| crystal | symmetry | theory | result |
|---|---|---|---|
| cubic AlTiMn2 | Fm-3m | r²SCAN | magnetisation 0.71 T; spin polarisation at Fermi level 18 % |
| tetragonal PtPd4Sc5 | P4/mmm | r²SCAN | electrons per atom (filled shells, Sc 3d) 1.7; band centre from the Fermi level (filled shells, Sc 3d) -2.59 eV; electrons per atom (filled shells, Pd 4d) 9.3; band centre from the Fermi level (filled shells, Pd 4d) -3.69 eV; electrons per atom (filled shells, Pt 5d) 9.0; band centre from the Fermi level (filled shells, Pt 5d) -3.94 eV |
| orthorhombic LiNaTe | Pnma | r²SCAN + spin-orbit coupling | valence spin splitting 0.00 meV; valence spin splitting coefficient α 0.00 eV Å; conduction spin splitting 0.00 meV; conduction spin splitting coefficient α 0.00 eV Å |
| LuV2Al20 | Fd-3m | r²SCAN | mean Bader charge (Lu) 1.44 e; mean Bader charge (V) -0.46 e; mean Bader charge (Al) -0.03 e |